Calculated properties

| formula | space group | system | functional | mean electron mass [electron masses] |
|---|---|---|---|---|
| HfZr3O8 (hafnium zirconium oxide) | No. 115 | biaxially strained by +1.5% in the (001) plane | PBE | 0.86 |